First-principles data

compound & system & theory & remark & shortest Al–Ti bond length between adsorbate and surface [Å] & shortest Cl–Ti bond length between adsorbate and surface [Å] & longest aluminum-chlorine bond length in the adsorbate [Å] \\
\hline
AlCl₃ on Al-terminated Al₃Ti(110) with 17.9 Ti atoms per nm² preadsorbed & supercell area of 1.4 nm² & rev-vdW-DF2 & the surface itself rearranges; the program warned about an electronic state; an adsorbed state may be short-lived; it may split as it lands & 2.68 & 2.66 & 2.33 \\